According to HSE, a Zn-on-Al substitution in Al1 N1 (charge +1, spin 1, about Cs symmetry, nucleus: Al with 4 N at 1.88 to 1.89 Å, 3.74 Å from the atom with the most spin, mean of 2 alike) (remark: the isotropic part lacks core polarization) has a smallest-magnitude principal value of the ²⁷Al hyperfine tensor of -2.86 MHz, an intermediate-magnitude principal component of A(²⁷Al) of -5.17 MHz and a principal ²⁷Al hyperfine coupling of largest magnitude of -5.30 MHz.
At the HSE level, a Ca–C defect pair (Ca$_\text{Al}$–C$_\text{O}$) in α-Al$_2$O$_3$ (charge 0, spin 1/2, about C1 symmetry, nucleus: Al with 5 O at 1.85 to 1.99 Å and 1 C at 2.14 Å, 2.14 Å from the atom with the most spin) (remark: this charge is never the stable one; the isotropic part lacks core polarization) shows a smallest-magnitude principal value of the ²⁷Al hyperfine tensor of 56.5 MHz, an intermediate-magnitude principal component of A(²⁷Al) of 57.2 MHz and a principal ²⁷Al hyperfine coupling of largest magnitude of 80.6 MHz.